First-principles data

DFT-PBEsol run on 4H-SiC (P63mc), interstitial Al, 4H polytype, charge +1 (remark: from a small supercell, whose images affect the defect strongly) finished: minimum principal value of the onsite force-constant tensor Φii of the aluminum atom = 18.9 eV/Å², middle eigenvalue of the on-site force-constant matrix of Al = 21.6 eV/Å², on-site spring constant k_max of aluminum in the direction of greatest stiffness = 38.7 eV/Å²